First-principles data

Calculations on intermetallic Sc₂RuAg₂ in I4/mmm with DFT (r2SCAN) yield a calculated electronic band gap of 0.00 eV. Calculations on the rubidium barium tin phosphide Rb₄Ba₂SnP₄ in Cc with hybrid DFT (HSE06) yield a calculated electronic band gap of 1.39 eV. With r²SCAN+rVV10, we obtain for P2Se in C2/m a hole effective mass at 12° from [101] of 0.22 m_e, a mh* (24° from c) of 1.3 m_e and a b-axis hole effective mass of 2.2 m_e. With DFT (r2SCAN), we obtain for the gadolinium bismuth oxide GdBiO₄ in P2₁/c an electron effective mass of 0.47 m_e. With DFT (r2SCAN), we obtain for the barium mercury fluoride BaHg₂F₈ in C2 an electron mass parallel to the b-axis of 13 m_e. With DFT (r2SCAN), we obtain for Ag₃AsS₄ in P4̄3n a me* (DOS) of 0.23 m_e, an effective density of states for electrons at room temperature of 2.8e+18 cm⁻³, an energy separation between the two lowest conduction bands of 0.31 eV, an effective hole mass of 1.0 m_e, an effective hole mass for density of states calculations of 3.5 m_e and a valence-band effective DOS at room temperature of 1.6e+20 cm⁻³. Calculations on ZnGeO₃ in C2/c with DFT (r2SCAN) yield an electron m* at 16° relative to the a–b plane normal of 0.28 m_e, a conduction-band effective mass at 16° from the a axis of 0.31 m_e and an electron mass parallel to the b-axis of 0.32 m_e. With DFT (r2SCAN), we obtain for the yttrium platinum silicide Y₃PtSi₃ in C2/m an elastic tensor component C46 of 10.4 GPa. Calculations on Cs₂GeSe₃ in C2/m with r²SCAN+rVV10 yield an elastic tensor component C46 of 0.5 GPa. With DFT (r2SCAN), we obtain for intermetallic Rh₂ZnGa₂ in P4/mbm an average volume per atom of 14.6 A^3/atom. With DFT (r2SCAN), we obtain for intermetallic Ni₂FeGa in P4/mmm an occupation n_4p per Ga atom of 2.7 and an EF-referenced center of mass of the occupied Ga 4p partial DOS of -4.43 eV. With DFT (r2SCAN), we obtain for intermetallic BaMg₃Al₂ in C2/m a reflection dip wavelength λ_dip of 690 nm and a R_min at the reflectivity dip of 58 %.